First-principles data

- LaAuOSe (P4/nmm): DFT (r2SCAN) (remark: without LO-TO splitting) highest Γ-point phonon frequency 425 cm-1
- TiRhCu₄ (F4̄3m): SOGGA mean atomic volume 12 Å3/atom
- NaLiMg₂B₂N₄ (C222): DFT-PBEsol directionally averaged hole effective mass (harmonic mean) 1.299 mₑ, maximum zone-centre phonon frequency ω_max of the modelled cell 1706 cm-1, E_mix (ref. LiMgBN₂ and NaMgBN₂, both I4̄m2) -2.885 meV atom⁻¹
- Pb₂GeSSe₂ (Imm2), in the Pb₂SnSSe₂ lattice: r2SCAN+SOC calculated minimum direct band gap 0.591 eV
- Co₂NiCu₃Zn₃Al₃ (Cmm2): DFT (r2SCAN) average nearest-neighbor distance around Co (CN = 8) 2.472 Å
- MgHg3Te4 (P-43m): DFT (LDA) formation enthalpy -0.3 eV per atom
- K₂BiRuO₆ (Fm3̄m): DFT-PBEsol magnetic moment per atom 0.1 Bohr magnetons per atom
- Ga₄AlBSb₆ (P3m1): r2SCAN+SOC calculated electronic band gap 0.0 eV
- PbHg₃S₂Te₂ (Amm2): DFT (r2SCAN) CBM effective mass 0.25 mₑ
- Cs₂SeN₂ (R3̄m): AM05 directionally averaged hole effective mass (harmonic mean) 1.554 mₑ, VRH shear modulus G 8.16 GPa, polycrystalline Young's modulus (Hill) 20.49 GPa, c11 23.13 GPa, c12 9.84 GPa
- Sc₆InGa₂S₃ (C2/m): DFT (r2SCAN) lowest ω_opt(Γ) (< 0 if imaginary) 50.63 cm-1
- tetragonal barium titanate (P4mm), -0.8% biaxial strain parallel to (110): hybrid DFT (HSE06) calculated minimum direct band gap 3.657 eV [measured: unstrained BaTiO3 (P4mm): smallest direct gap 3.05 eV (298 K, optical absorption)]
- MgZnSeS (P1), +2.4% biaxial strain parallel to (001): B3LYP calculated minimum direct band gap 3.194 eV
- silver lanthanum molybdate (I4̄), +3% biaxial strain parallel to (001): DFT (r2SCAN) (remark: without LO-TO splitting) highest Γ-point phonon frequency 895 cm-1
- Co4N (Pm-3m), -1.5% biaxial strain in the (111) plane: DFT (r2SCAN) (remark: without LO-TO splitting) highest Γ-point phonon frequency 692 cm-1
- BaCaZnBi2 (Cmc21), +0.5% biaxial strain in the (001) plane: DFT (r2SCAN) (remark: without LO-TO splitting) highest Γ-point phonon frequency 214 cm-1